Q: What does transition-state theory on r²SCAN+rVV10 give for the reaction Ga-O + NH3 → Ga-NH2 + H-O of one molecule with one Ga-O bond in Ga2O3 (amorphous) (attack at the Ga of one GaO6 unit, 2.01 Å bond taken as typical, leaving O shared by 3 Ga at 112° and 136° to this bond) (remark: not checked against measurements; a learned potential made the glass; other bonds change too; may be several orders of magnitude too high; the search is unsure in glasses with a metal; rough, as the saddle's unstable mode wasn't resolved; includes a lasting rearrangement of the glass; a higher saddle may lie on the way; no tunnelling or back reaction)?
A: The log10 of the number of reactions per bond per second at 25 °C when equilibrated with the gas at 1 bar is -31.5.

Q: What does transition-state theory on r²SCAN+rVV10 give for the reaction Si-O + HCl → Si-Cl + H-O of one molecule with one Si-O bond in amorphous Hf2Si2O5N2 (at one 1.61 Å bond picked for a low transition state, with the attacked Si bonded to 3 O and 1 N, and the leaving O to 2 Si at an angle of 176° to the bond) (remark: not checked against measurements; a learned potential made the glass; the search is unsure in glasses with a metal; the attacked bond doesn't fully break; a higher saddle may lie on the way; no tunnelling or back reaction)?
A: The log10 of the number of reactions per bond per second at 400 °C when equilibrated with the gas at 1 bar is -1.7 and the log10 of the number of reactions per bond per second at 900 °C when equilibrated with the gas at 1 bar is 1.3.

Q: What does transition-state theory on r²SCAN+rVV10 give for the reaction Si-O + NH3 → Si-NH2 + H-O of one molecule with one Si-O bond in amorphous CaMgSi2O6 (at one 1.65 Å bond picked for a low product, with the attacked Si bonded to 4 O, and the leaving O to 1 Si and 2 Mg at angles of 113° and 125° to the bond) (remark: not checked against measurements; a learned potential made the glass; other bonds change too; the search is unsure in glasses with a metal; no tunnelling or back reaction)?
A: The log10 of the number of reactions per bond per second at 400 °C when equilibrated with the gas at 1 bar is -11.9 and the log10 of the number of reactions per bond per second at 900 °C when equilibrated with the gas at 1 bar is -4.8.

Task: estimate the transition-state theory on r²SCAN+rVV10 result for the reaction Si-C + CH3OH → Si-OCH3 + H-C of one molecule with one Si-C bond in amorphous SiBCN containing 8 atomic percent hydrogen (modeled as Si28B24N54C8H10) (cleavage of one 1.82 Å bond selected for a low-lying TS, attacked Si coordinated to 3 N and 1 C, departing C to 1 B and 2 Si at 106° and 133° relative to the cleaved bond) (remark: not checked against measurements; the glass is a bond-switching model; other bonds change too; this glass's gap and easiest reactions may be those of defects; the attacked bond doesn't fully break; counted from a lower form of the glass; no tunnelling or back reaction).
Answer: log10 of the number of reactions per bond per second at 400 °C when equilibrated with the gas at 1 bar 4.8 and log10 of the number of reactions per bond per second at 900 °C when equilibrated with the gas at 1 bar 4.6

Q: What does transition-state theory on r²SCAN+rVV10 give for the reaction Ti-O + H2S → Ti-SH + H-O of one molecule with one Ti-O bond in TiO2 (amorphous) (for one 1.88 Å Ti–O bond chosen for its low-energy transition state, attacked Ti coordinated by 6 O, leaving O by 3 Ti, Ti–O–Ti angles 94° and 131° to that bond) (remark: not checked against measurements; a learned potential made the glass; other bonds change too; the search is unsure in glasses with a metal; the attacked bond doesn't fully break; includes a lasting rearrangement of the glass; a higher saddle may lie on the way; no tunnelling or back reaction)?
A: The log10 of the number of reactions per bond per second at 400 °C when equilibrated with the gas at 1 bar is -1.2 and the log10 of the number of reactions per bond per second at 900 °C when equilibrated with the gas at 1 bar is 1.5.

Task: estimate the transition-state theory on r²SCAN+rVV10 result for the reaction Si-O + NH3 → Si-NH2 + H-O of one molecule with one Si-O bond in Zn2SiO4 (amorphous) (reaction at Si in 4-fold O coordination, cleaving a representative 1.63 Å bond to O that is linked to 1 Si and 2 Zn at 124° and 129° to the cleaved bond) (remark: not checked against measurements; a learned potential made the glass; other bonds change too; may be several orders of magnitude too high; the search is unsure in glasses with a metal; the attacked bond doesn't fully break; counted from a lower form of the glass; no tunnelling or back reaction).
Answer: log10 of the number of reactions per bond per second at 25 °C when equilibrated with the gas at 1 bar -27.4

Q: What does transition-state theory on r²SCAN+rVV10 give for the reaction Si-H + CH3OH → Si-OCH3 + H2 of one molecule with one Si-H bond in silicon (amorphous, hydrogenated, 10 at.% H, cell formula H12Si108) (representative 1.49 Å Si–H bond, attacked Si with 1 H + 3 Si neighbours, leaving H with 1 Si) (remark: not checked against measurements; a learned potential made the glass; some cells of the glass have a lower form; no tunnelling or back reaction)?
A: The log10 of the number of reactions per bond per second at 400 °C when equilibrated with the gas at 1 bar is -8.1 and the log10 of the number of reactions per bond per second at 900 °C when equilibrated with the gas at 1 bar is -2.7.

Task: estimate the transition-state theory on r²SCAN+rVV10 result for the reaction Si-O + NH3 → Si-NH2 + H-O of one molecule with one Si-O bond in a-SiO2 after densification (attack on Si bonded to 4 O, cleaving one typical 1.62 Å bond to O that bridges 2 Si at 125°) (remark: not checked against measurements; the glass is a bond-switching model; other bonds change too; a higher saddle may lie on the way; no tunnelling or back reaction).
Answer: log10 of the number of reactions per bond per second at 400 °C when equilibrated with the gas at 1 bar -13.7 and log10 of the number of reactions per bond per second at 900 °C when equilibrated with the gas at 1 bar -5.8